DFT results

At the PBEsol level, Zr2Pt2GePb (R3m, rhombohedral) shows a mean electron effective mass of 0.91 m_e. At the r2SCAN-L level, Mg3CdO2S2 (C2, monoclinic) shows a mean electron effective mass of 0.27 m_e. According to PBEsol, ScIn2YN4 (R3m, rhombohedral) has a mean electron effective mass of 0.38 m_e. At the LDA level, AgCd2GaS4 (I-42m, tetragonal) shows a mean electron effective mass of 0.10 m_e. According to PBEsol, MgZn2SeTe2 (P3m1, trigonal) has a mean electron effective mass of 0.10 m_e. According to PBEsol+D4, RbNaTeBr6 (P312) has a mean electron effective mass of 1.08 m_e. According to r2SCAN, SrCa3O8 (P2, monoclinic) has a mean electron effective mass of 1.22 m_e. At the PBEsol level, GaSbSSe3 (P1, triclinic) shows a mean electron effective mass of 0.54 m_e. At the r2SCAN level, HfPbGe2O8 (P2/m, monoclinic) shows a mean electron effective mass of 0.24 m_e. According to PBEsol, MgHfIrGa (F-43m, cubic) has a mean electron effective mass of 1.41 m_e. According to PBEsol+D3(BJ), NaBeAs (P-6m2, hexagonal) (remark: doubtful) has a mean electron effective mass of 0.38 m_e. According to r2SCAN, LiCuInAlS4 (I-4, tetragonal) has a mean electron effective mass of 0.29 m_e. At the LDA level, Ge2TiCl8 (C2/m, monoclinic) (remark: doubtful) shows a mean electron effective mass of 0.89 m_e. According to vdW-DF2, BaHfAs2O8 (C2/m) has a mean electron effective mass of 0.50 m_e. At the MVS level, Cu2Ga4As2SeS3 (C2, monoclinic) shows a mean electron effective mass of 0.19 m_e. According to r2SCAN+rVV10, Ge2Bi2S2Te3 (R3m) has a mean electron effective mass of 0.24 m_e. At the SCAN level, In2Al2P3Sb (Pmm2) shows a mean electron effective mass of 0.14 m_e. According to PBEsol, PbHgSSe (P3m1, trigonal) (remark: doubtful) has a mean electron effective mass of 0.15 m_e. At the r2SCAN level, GaAl4As5 (I-4m2) (remark: doubtful) shows a mean electron effective mass of 0.33 m_e. At the rSCAN level, YSc2InN4 (I4/mmm, tetragonal) shows a mean electron effective mass of 0.36 m_e. According to HSE06, CdZn5S4Se2 (P3m1, trigonal) has a mean electron effective mass of 0.17 m_e. At the LDA level, MgCd2BeTe4 (Pm, monoclinic) shows a mean electron effective mass of 0.10 m_e. At the HSE06 level, CdHg6S7 (R3m, rhombohedral) shows a mean electron effective mass of 0.06 m_e. According to LDA, RbKSb2S4 (C2, monoclinic) has a mean electron effective mass of 0.58 m_e.